When gaseous SiHFCl2 (name: dichlorofluorosilane) is calculated with ωB97M-V without VV10//ωB97X-D3(BJ), the μ_tot is 1.03 D and the mean static electronic polarizability ⟨α⟩ is 7.67 Å3.